{"formula": "BaCaBiAsO6", "sg": "R3", "xc": "GGA-PBEsol", "electron effective mass m* [mₑ]": 0.44}